{"compound": "an As dangling bond (backed by two Ga and one In) with Se in place of the As near the interface of Al2O3 on In0.5Ga0.5As(110)", "system": "0.6 Å into the In0.5Ga0.5As from interface 1, the upper (110) face of In0.5Ga0.5As against Al2O3", "method": "TASK", "remark": "one site in one model; shallow levels aren't counted", "stable charge across the gap of In0.5Ga0.5As [e]": 0.00}